Task: estimate the HSE06 ΔSCF on r2SCAN+rVV10 geometries result for a surface Hf atom (bonded to 6 O, and to N of the adsorbate; 1.6 Å below the adsorbate-free surface's top heavy atom) beside the adsorbed product of the step (O)2Hf(NMe2)2* + H2O → (O)2Hf(NMe2)(OH)* + HNMe2 (earlier: Hf(NMe2)4 binds at O-H and loses NMe2 as HNMe2, then the grafted group loses NMe2 as HNMe2 to another O-H) on hydroxylated (-111) face of monoclinic-phase HfO2 bearing 2.3 terminal and 2.3 bridging OH groups per square nanometer (coverage = 0.76/nm2) (remark: its lab check passed, but had no case like this; its calibration, in a metal, may not carry over; the product may have lower forms; less sure for a transition metal in a compound).
Answer: Hf 4f7/2 XPS binding energy referred to the vacuum level of the surface before adsorption and calibrated to a single measured peak 21.40 eV